First-principles data

A (11-20)-oriented surface of hexagonal LiBaBi (space group P-6m2) (slab thickness = 9.7 Å) was studied in PBEsol, where its surface energy σ equals 0.6 J/m².
trigonal Sn2GeSeTe2 (space group P3m1) was studied in PBEsol, where its lattice parameter a equals 4.260 Å and its unit-cell parameter c equals 10.66 Å.
Within MACE-MPA-0 (machine-learned potential), Cs3RbPt2Cl12 (space group P-4m2) is found to have an isotropic shear modulus μ (Hill approximation) of 5.98 GPa, a modulus of elasticity (Hill average) of 14.79 GPa, a maximum zone-centre phonon frequency ω_max of the modelled cell of 318.4 cm⁻¹, an energy relative to the composition-weighted average of Cs2PtCl6 and Rb2PtCl6 in their Fm-3m forms of 0.909 meV atom⁻¹, a Poisson's ratio ν_H in the Hill approximation of 0.236 and an aggregate compressional wave velocity V_P of 2.192 km s⁻¹.
A neutral lithium vacancy (V(Li)) in monoclinic LiCoF4 (space group P21/c) (36-atom host supercell) was studied in PBE (remark: not the ground state; doubtful), where its total magnetic moment per cell equals 15 μB.
Within r²SCAN+D3(BJ), a two-dimensional structure of monoclinic Sn2S3Se (space group C2/m) (2 monolayers) is found to have a cleaving energy of 0.3 J/m².
A two-dimensional structure of rhombohedral GeBi2Te4 (space group R3m) (2 monolayers) was studied in PBE (remark: doubtful), where its work function Φ equals 5.3 eV.
Within PBEsol, rhombohedral ZrWTi2C4 (space group R-3m) is found to have a density of states N(E) averaged over approximately E_F ± 0.2 eV of 0.279 states/eV per atom.
Within PBE+D3(BJ), GaB3N2P2 (space group Cm) (remark: doubtful: it includes the strain energy of another functional's geometry) is found to have an E_form of -0.2 eV atom⁻¹.